compound & space group & system & functional & result \\
\hline
(110)-oriented Ga1 Pd1 Y2 surface & P4/mmm & 9.9 Å film & DFT-HSE06 & work function 3.41 eV \\
(110)-oriented B2 LaTl surface & - & 11.1 Å film & DFT-r2SCAN & work function 2.96 eV \\
Sc3Cu2Ga9 & Immm & - & DFT-PBEsol & density of states within about 0.4 eV of the Fermi level 0.340 states/eV per atom \\
Co1 Cu1 Ru2 & P$\bar{6}$m2 & - & PET-OMat-S (machine-learned potential) & elastic constant C44 79.60 GPa; Poisson's ratio (Hill average) 0.293; longitudinal speed of sound in a polycrystal 5.700 km/s; transverse speed of sound in a polycrystal 3.083 km/s; elastic Debye temperature 438.9 K \\
Ni4 Sb2 Y1 & P4$_2$/mnm & neutral Sb antisite on the Y site, 28-atom cell & r2SCAN+SOC & density of states within about 0.4 eV of the Fermi level 0.763 states/eV per atom \\
CaMgP2Te3Se3 & P1 & - & MACE-MPA-0+D3(BJ) (machine-learned potential) & bulk modulus 22 GPa \\
Al3 Zr2 & - & film, in (110) orientation,, about 9 Å thick ({210} on the underlying cubic axes), with Ga for the outermost Al & DFT (LDA) & theoretical band gap 0.00 eV \\
(010)-oriented Au1 Co1 Hf2 surface & P2$_1$/m & 6.2 Å film & DFT-PBEsol & surface energy 2.16 J/m2 \\